## TiAl3 (I4/mmm), D022 structure
PBEsol on rescaled r²SCAN geometries results
remark: not checked against measurements
ballistic conductance per cross-sectional area of the bulk crystal for [1-10] transport at 300 K: 0.490 ×10¹⁵ S/m²

## Ir (Fm-3m)
DFT (r2SCAN) results
remark: not checked against measurements
ballistic conductance per cross-sectional area of the bulk crystal for [1-10] transport at 300 K: 2.01 ×10¹⁵ S/m²

## Cu (Fm-3m)
RPBE on rescaled r²SCAN geometries results
remark: not checked against measurements
ballistic conductance per cross-sectional area of the bulk crystal for [10-1] transport at 300 K: 1.12 ×10¹⁵ S/m²

## IrSi (Pnma)
RPBE on rescaled r²SCAN geometries results
remark: not checked against measurements
ballistic conductance per cross-sectional area of the bulk crystal for [10-1] transport at 300 K: 0.267 ×10¹⁵ S/m²

## TaP (I41md)
PBEsol on rescaled r²SCAN geometries results
remark: not checked against measurements
ballistic conductance per cross-sectional area of the bulk crystal for [100] transport at 300 K: 0.0510 ×10¹⁵ S/m²

## Pd2Si (P-62m)
DFT (r2SCAN) results
remark: not checked against measurements
ballistic conductance per cross-sectional area of the bulk crystal for [1-210] transport at 300 K: 0.357 ×10¹⁵ S/m²

## RhSi (P213)
PBEsol + non-self-consistent spin-orbit coupling on rescaled r²SCAN geometries results
remark: not checked against measurements
ballistic conductance per cross-sectional area of the bulk crystal for [110] transport at 300 K: 0.0990 ×10¹⁵ S/m²

## ScAl3 (Pm-3m)
PBEsol on rescaled r²SCAN geometries results
remark: not checked against measurements
ballistic conductance per cross-sectional area of the bulk crystal for [110] transport at 300 K: 0.576 ×10¹⁵ S/m²

## NbAs (I41md)
RPBE on rescaled r²SCAN geometries results
remark: not checked against measurements
ballistic conductance per cross-sectional area of the bulk crystal for [110] transport at 300 K: 0.0602 ×10¹⁵ S/m²

## Ru (P63/mmc)
RPBE on rescaled r²SCAN geometries results
remark: not checked against measurements
ballistic conductance per cross-sectional area of the bulk crystal for [11-20] transport at 300 K: 1.43 ×10¹⁵ S/m²

## AlCo (Pm-3m)
RPBE on rescaled PBEsol geometries results
remark: not checked against measurements
ballistic conductance per cross-sectional area of the bulk crystal for [010] transport at 300 K: 0.467 ×10¹⁵ S/m²

## Rh (Fm-3m)
RPBE on rescaled r²SCAN geometries results
remark: not checked against measurements
ballistic conductance per cross-sectional area of the bulk crystal for [110] transport at 300 K: 2.26 ×10¹⁵ S/m²

## Au (Fm-3m)
DFT (r2SCAN) results
remark: not checked against measurements
ballistic conductance per cross-sectional area of the bulk crystal for [011] transport at 300 K: 0.902 ×10¹⁵ S/m²

## Os (P63/mmc)
PBEsol on rescaled r²SCAN geometries results
remark: not checked against measurements
ballistic conductance per cross-sectional area of the bulk crystal for [11-20] transport at 300 K: 1.19 ×10¹⁵ S/m²

## Ag (Fm-3m)
RPBE on rescaled r²SCAN geometries results
remark: not checked against measurements
ballistic conductance per cross-sectional area of the bulk crystal for [100] transport at 300 K: 0.822 ×10¹⁵ S/m²

## MoP (P-6m2)
DFT (r2SCAN) results
remark: not checked against measurements
ballistic conductance per cross-sectional area of the bulk crystal for [2-1-10] transport at 300 K: 0.600 ×10¹⁵ S/m²

## Al (Fm-3m)
PBEsol on rescaled r²SCAN geometries results
remark: not checked against measurements
ballistic conductance per cross-sectional area of the bulk crystal for [1-21] transport at 300 K: 1.50 ×10¹⁵ S/m²

## Mo3Si (Pm-3n)
PBEsol on rescaled r²SCAN geometries results
remark: not checked against measurements
ballistic conductance per cross-sectional area of the bulk crystal for [001] transport at 300 K: 0.810 ×10¹⁵ S/m²

## AlPt (P213)
PBEsol on rescaled r²SCAN geometries results
remark: not checked against measurements
ballistic conductance per cross-sectional area of the bulk crystal for [100] transport at 300 K: 0.209 ×10¹⁵ S/m²

## CoSi (P213)
RPBE on rescaled r²SCAN geometries results
remark: not checked against measurements
ballistic conductance per cross-sectional area of the bulk crystal for [1-21] transport at 300 K: 0.0762 ×10¹⁵ S/m²

## NiSi2 (Fm-3m)
DFT (r2SCAN) results
remark: not checked against measurements
ballistic conductance per cross-sectional area of the bulk crystal for [1-10] transport at 300 K: 0.551 ×10¹⁵ S/m²

## NbP (I41md)
PBEsol on rescaled r²SCAN geometries results
remark: not checked against measurements
ballistic conductance per cross-sectional area of the bulk crystal for [100] transport at 300 K: 0.0645 ×10¹⁵ S/m²

## WC (P-6m2)
DFT (r2SCAN) results
remark: not checked against measurements
ballistic conductance per cross-sectional area of the bulk crystal for [2-1-10] transport at 300 K: 0.264 ×10¹⁵ S/m²

## Co (Fm-3m)
DFT (PBEsol) results
remark: not checked against measurements
ballistic conductance per cross-sectional area of the bulk crystal for [100] transport at 300 K: 1.74 ×10¹⁵ S/m²

## AlRh (Pm-3m)
PBEsol + non-self-consistent spin-orbit coupling on rescaled r²SCAN geometries results
remark: not checked against measurements
ballistic conductance per cross-sectional area of the bulk crystal for [10-1] transport at 300 K: 0.422 ×10¹⁵ S/m²

## CoSi2 (Fm-3m)
RPBE on rescaled r²SCAN geometries results
remark: not checked against measurements
ballistic conductance per cross-sectional area of the bulk crystal for [1-10] transport at 300 K: 0.783 ×10¹⁵ S/m²

## NbSi2 (P6222)
DFT (r2SCAN) results
remark: not checked against measurements
ballistic conductance per cross-sectional area of the bulk crystal for [10-10] transport at 300 K: 0.344 ×10¹⁵ S/m²

## Mo2N (I41/amd)
PBEsol + non-self-consistent spin-orbit coupling on rescaled r²SCAN geometries results
remark: not checked against measurements
ballistic conductance per cross-sectional area of the bulk crystal for [110] transport at 300 K: 0.920 ×10¹⁵ S/m²

## NiSi (Pnma)
RPBE on rescaled r²SCAN geometries results
remark: not checked against measurements
ballistic conductance per cross-sectional area of the bulk crystal for [010] transport at 300 K: 0.563 ×10¹⁵ S/m²

## WSi2 (I4/mmm)
PBEsol + non-self-consistent spin-orbit coupling on rescaled r²SCAN geometries results
remark: not checked against measurements
ballistic conductance per cross-sectional area of the bulk crystal for [001] transport at 300 K: 0.148 ×10¹⁵ S/m²

## PtSi (Pnma)
DFT (r2SCAN) results
remark: not checked against measurements
ballistic conductance per cross-sectional area of the bulk crystal for [010] transport at 300 K: 0.429 ×10¹⁵ S/m²

## ZrN (Fm-3m)
RPBE on rescaled r²SCAN geometries results
remark: not checked against measurements
ballistic conductance per cross-sectional area of the bulk crystal for [10-1] transport at 300 K: 1.11 ×10¹⁵ S/m²